First-principles data

Q: What does r2SCAN+rVV10 give for the reaction S-S + H2 → S-H + H-S of one molecule with one S-S bond in a-GeS2 (at one 2.06 Å bond picked for a low transition state, for a low product and as typical, with the attacked S bonded to 1 S and 1 Ge, and the leaving S to 1 S and 1 Ge at an angle of 101° to the bond, with the molecule beside it, before it reacts) (remark: a learned potential made the glass)?
A: The Bader charge on the attacked S atom is -0.29 e, the AIM charge on the departing sulfur atom is -0.30 e, the QTAIM charge of the molecule's attacking H atom is 0.01 e and the Bader charge of the transferred hydrogen is -0.03 e.